{"formula": "In2GaSb3", "sg": "P3m1", "xc": "optB88-vdW", "near-Fermi-level density of states (DOS, window half-width ≈ 0.4 eV) [states/eV per atom]": 0.051}
{"formula": "HfTiS4", "sg": "Cmmm", "case": "(010)-oriented surface, 4.2-Å-thick slab", "xc": "r2SCAN", "vacuum work function [eV]": 6.1}
{"formula": "Rb2CdHgF6", "sg": "Fm-3m", "xc": "SevenNet-0 (machine-learned potential)", "volume per atom [A^3/atom]": 19}
{"formula": "KAgHN", "sg": "R3m", "xc": "SevenNet-0 (machine-learned potential)", "volume per atom [A^3/atom]": 17}
{"formula": "GaCo", "case": "(110) slab, ≈12 Å thick, Ga → Ti substitution at the outermost Ga sites", "xc": "LDA", "near-Fermi-level density of states (DOS, window half-width ≈ 0.2 eV) [states/eV per atom]": 0.829}
{"formula": "Ti4CN3", "sg": "R-3m", "xc": "PBE", "volume per atom [A^3/atom]": 10}
{"formula": "InGa2Al2As5", "sg": "Cm", "case": "(010)-oriented surface, 8.2-Å-thick slab", "xc": "PET-MAD-S 1.6+D3(BJ) (machine-learned potential)", "γ_surf [J m-2]": 0.8}
{"formula": "Mg3Bi", "sg": "Pm-3m", "xc": "LDA", "near-Fermi-level density of states (DOS, window half-width ≈ 0.4 eV) [states/eV per atom]": 0.386}